DFT results

formula & space group & case & method & remark & ¹⁷O quadrupolar coupling constant C$_{Q}$ [MHz] & Voronoi spin population of the atom [electrons] \\
\hline
tetragonal TiSrO$_{3}$ & I4/mcm & Tc atom occupying a Ti lattice site, charge 0, spin 3/2, about C1 symmetry, nucleus: O with 1 Ti at 1.92 Å, 1 Tc at 1.99 Å and 3 Sr at 2.71 to 2.78 Å, 1.99 Å from the atom with the most spin, mean of 2 alike & r²SCAN on HSE06 geometries & some of the distortion may be the host's own & -2.46 & 0.087 \\
corundum (Al$_{2}$O$_{3}$) & - & Na atom occupying an Al lattice site, charge -1, spin 1/2, about C1 symmetry, nucleus: O with 4 Al at 1.87 to 2.00 Å, 2.78 Å from the atom with the most spin & r²SCAN on HSE06 geometries & - & 1.73 & 0.023 \\
β-Ga$_{2}$O$_{3}$ & C2/m & Be atom occupying a Ga lattice site next to a Fe atom occupying a Ga lattice site, charge -1, spin 5/2, on the Ga site with 4 O at a mean 1.84 Å and the Ga site with 6 O at a mean 2.00 Å, about C1 symmetry, nucleus: O with 2 Ga at 1.84 to 1.94 Å and 1 Fe at 1.94 Å, 1.94 Å from the atom with the most spin & r²SCAN on HSE06 geometries & - & 3.89 & 0.161 \\
zircon-type HfSiO$_{4}$ & - & N atom occupying an O lattice site next to antisite Si on the Hf sublattice, charge 0, spin 1/2, about Cs symmetry, nucleus: O with 1 Si at 1.63 Å and 2 Hf at 2.12 to 2.28 Å, 2.92 Å from the atom with the most spin, mean of 2 alike & r²SCAN on HSE06 geometries & - & -2.93 & 0.011 \\